Calculated properties

| Formula | Space group | System | Functional | Distance between the Zr-N neighbours that the load stretches most (at 10% compressive strain) [Å] | Distance between the Zr-N neighbours that the load stretches most (at 12% compressive strain) [Å] |
|---|---|---|---|---|---|
| ZrN | Fm-3m, cubic | [100] compression with full transverse and shear relaxation | r²SCAN | 2.343 | 2.356 |